First-principles data

compound, space group, functional, remark, computed least direct gap [eV]
rhombohedral Ga2CrVO6, R3, HSE06, -, 3.13
GdGePO, R-3m, HSE06, -, 0.71
tetragonal Ca2RhO4, I4_1/acd, HSE06, -, 1.30
Pm2(CN2)S2, C2/m, HSE06, 4f levels left out, 3.79